Computed values

1. a-Ho0.7Ta0.3O1.8/4H-SiC interface: dielectric-dependent PBE0 (remark: a learned potential made the glass; 4f levels left out) calculated insulator band gap 6.046 eV
2. film of Cu (001) on C (001) (diamond type): r2SCAN+rVV10 with HSE06 band edges barrier height ΦBn 4.41 eV
3. Pt(001)/GaAs(001) interface with Mg on the Ga site, 0.78×10¹⁴ per cm²: r2SCAN (remark: the reference site may not be converged; an idealized interface; this method failed its lab check on Si and Ge) bulk-to-interface segregation energy ΔE_seg (GaAs bulk reference) -0.54 eV
4. film of Bi (0001) on fluorite-structured ThO2 (110): r2SCAN+rVV10 (remark: this method failed a lab check: a work of adhesion's change between two substrates) W_sep 0.39 J/m^2, effective work of adhesion min(W_sep, 2γ_metal) 0.39 J/m^2